Simulation summary

Task: estimate the DFT (r2SCAN) result for C3 Te2 Zr4 (P$\bar{3}$m1).
Answer: ρ 6.61 g/cm3, cohesive energy 6.52 eV per atom and N(E$_F$) 0.362 per eV per atom

Q: What does r2SCAN+rVV10 give for the (10$\bar{1}$0) surface of rhombohedral KNbO$_3$?
A: The surface energy is 1.12 J m-2.

Task: estimate the DFT (r2SCAN) result for Cs1 Sc2 Te2 Th1 (P$\bar{3}$m1).
Answer: volume 33.1 A^3/atom

Task: estimate the r2SCAN+D4 result for Cr7 Ga2 Te16 (R$\bar{3}$m).
Answer: ρ 6.20 g/cm3, formation energy with respect to competing phases 83 meV/atom and N(E$_F$) 0.21 per eV per atom